scandium yttrium aluminum nitride (ScYAl₄N₆) (Cm, no. 8) by PET-OMat-S (machine-learned potential) -> lowest optical phonon at the zone centre (negative if imaginary) 174.6 cm⁻¹
FeBr2, sheet, +3% biaxial strain in its plane by RPBE -> lowest optical phonon at the zone centre (negative if imaginary) 75.23 cm⁻¹
Hg₂SeTe (P3m1, no. 156), +3% [11-20] uniaxial strain by SevenNet-0 (machine-learned potential) -> lowest optical phonon at the zone centre (negative if imaginary) 16.05 cm⁻¹
lithium strontium tantalum telluride (Li₂SrTa₂Te₇) (I4/mmm, no. 139) by PET-MAD-S 1.6 (machine-learned potential) -> lowest optical phonon at the zone centre (negative if imaginary) -66.84 cm⁻¹
copper indium selenide (CuInSe₂) (P-4m2, no. 115) by optB88-vdW -> lowest optical phonon at the zone centre (negative if imaginary) 58.18 cm⁻¹
hafnium zirconium oxide (HfZrO₄) (Cmmm, no. 65) by SevenNet-0 (machine-learned potential) -> lowest optical phonon at the zone centre (negative if imaginary) 96.10 cm⁻¹
B₂NP (P3m1, no. 156), biaxial ε_∥ = +1%, (11-20) plane by DFT (LDA) -> lowest optical phonon at the zone centre (negative if imaginary) 282.1 cm⁻¹
Si₃Ge₅ (Pmm2, no. 25), (100) in-plane biaxial strain of +1.5%, no out-of-plane cell relaxation by DFT-PBEsol -> lowest optical phonon at the zone centre (negative if imaginary) 79.15 cm⁻¹
matlockite-type SrFCl (P4/nmm) by MACE-MPA-0 (machine-learned potential) -> lowest optical phonon at the zone centre (negative if imaginary) 94.28 cm⁻¹
gamma-TiAl, +2% uniaxial deformation along [100], cell otherwise fixed by EAM (force field) -> lowest optical phonon at the zone centre (negative if imaginary) 257.9 cm⁻¹
AgMgBO3 (P63/mmc) by MACE-MPA-0 (machine-learned potential) -> lowest optical phonon at the zone centre (negative if imaginary) -147.2 cm⁻¹
lutetium thallium selenide (LuTlSe₂) (R-3m, no. 166), in the ScTlSe₂ lattice by PET-OMat-S (machine-learned potential) -> lowest optical phonon at the zone centre (negative if imaginary) 44.36 cm⁻¹
PbHCl (P6₃/mmc, no. 194) by PET-OMAD-S (machine-learned potential) -> lowest optical phonon at the zone centre (negative if imaginary) 30.60 cm⁻¹
MgAl4HfN6 (Cm) by PET-OMAD-S (machine-learned potential) -> lowest optical phonon at the zone centre (negative if imaginary) 174.7 cm⁻¹
alpha-MgCl₂ (R-3m, no. 166), pressurized to 4 GPa by PBE+D3(BJ) -> lowest optical phonon at the zone centre (negative if imaginary) 175.6 cm⁻¹, mean electronic relative permittivity 3.119, long-wavelength refractive index (mean over directions) 1.766, birefringence (extraordinary less ordinary index) -0.031 [experiment: MgCl2 (R-3m) at ambient pressure: refractive index 1.59 (298 K)]
Cd₃B₂Pb₃C₂ (P-6m2, no. 187) by PET-OMAD-S (machine-learned potential) -> lowest optical phonon at the zone centre (negative if imaginary) -41.49 cm⁻¹